When off-center Cl on the Al site in tetragonal Al<sub>4</sub>Ca [I4/mmm] (Wyckoff position 4e (Al)) is calculated with DFT-r2SCAN (remark: not checked against measurements; a host atom left its site as it relaxed), the formation energy above that of the most favorable Cl site, at the Al-rich extreme where the formation energy of a native defect falls to zero is 0.67 eV, the formation energy above that of the most favorable Cl site, at the Ca-rich extreme where the formation energy of a native defect falls to zero is 0.00 eV and the defect formation energy relative to the lowest-energy Cl site, with chemical potentials halfway between their extremes is 0.00 eV.

We ran RPBE on Cl replacing Si in PdSi [Pnma] (remark: not checked against measurements) and found that its formation energy above that of the most favorable Cl site, at the Pd-rich extreme where the formation energy of a native defect falls to zero is 0.00 eV, its formation energy above that of the most favorable Cl site, at the Si-rich extreme where the formation energy of a native defect falls to zero is 0.30 eV and its defect formation energy relative to the lowest-energy Cl site, with chemical potentials halfway between their extremes is 0.00 eV.

When Cl on Al's site in Ni2Al3 [P-3m1] (the 2d Al site) is calculated with RPBE (remark: not checked against measurements), the formation energy above that of the most favorable Cl site, at the Ni-rich extreme where the formation energy of a native defect falls to zero is 0.29 eV, the formation energy above that of the most favorable Cl site, at the Al-rich extreme where the formation energy of a native defect falls to zero is 1.78 eV and the defect formation energy relative to the lowest-energy Cl site, with chemical potentials halfway between their extremes is 1.04 eV.

We ran DFT-r2SCAN on Cl on Al's site in Ru2Al3 [I4/mmm] (the 2a Al site) (remark: not checked against measurements) and found that its formation energy above that of the most favorable Cl site, at the Ru-rich extreme where the formation energy of a native defect falls to zero is 1.78 eV, its formation energy above that of the most favorable Cl site, at the Al-rich extreme where the formation energy of a native defect falls to zero is 2.12 eV and its defect formation energy relative to the lowest-energy Cl site, with chemical potentials halfway between their extremes is 1.78 eV.

We ran RPBE on Cl replacing Al in WAl₅ [P6₃22] (Wyckoff position 2b (Al)) (remark: not checked against measurements) and found that its formation energy above that of the most favorable Cl site, at the Al-rich extreme where the formation energy of a native defect falls to zero is 1.71 eV, its formation energy above that of the most favorable Cl site, at the W-rich extreme where the formation energy of a native defect falls to zero is 0.56 eV and its defect formation energy relative to the lowest-energy Cl site, with chemical potentials halfway between their extremes is 0.56 eV.

When Cl on Al's site in AuAl2 [Fm-3m] is calculated with DFT-r2SCAN (remark: not checked against measurements), the formation energy above that of the most favorable Cl site, at the Au-rich extreme where the formation energy of a native defect falls to zero is 0.00 eV, the formation energy above that of the most favorable Cl site, at the Al-rich extreme where the formation energy of a native defect falls to zero is 1.39 eV and the defect formation energy relative to the lowest-energy Cl site, with chemical potentials halfway between their extremes is 0.00 eV.

We ran DFT-PBEsol on a Cl interstitial defect in VSi₂ [P6₂22] (remark: not checked against measurements) and found that its formation energy above that of the most favorable Cl site, at the V-rich extreme where the formation energy of a native defect falls to zero is 5.01 eV, its formation energy above that of the most favorable Cl site, at the Si-rich extreme where the formation energy of a native defect falls to zero is 4.35 eV and its defect formation energy relative to the lowest-energy Cl site, with chemical potentials halfway between their extremes is 4.13 eV.

When off-center Cl on Mo's site in Al8Mo3 [C2/m] (the 2a Mo site, cell with β = 101°) is calculated with DFT-r2SCAN (remark: not checked against measurements), the formation energy above that of the most favorable Cl site, at the Al-rich extreme where the formation energy of a native defect falls to zero is 0.31 eV, the formation energy above that of the most favorable Cl site, at the Mo-rich extreme where the formation energy of a native defect falls to zero is 1.60 eV and the defect formation energy relative to the lowest-energy Cl site, with chemical potentials halfway between their extremes is 0.31 eV.